Calculated properties

DFT (PBEsol) run on ZrSc2BaO6 (R32, No. 155) finished: lattice constant a = 5.683 Å, lattice constant c = 14.03 Å, density = 5.261 g/cm3, average distance from each atom to its closest neighbor = 2.061 Å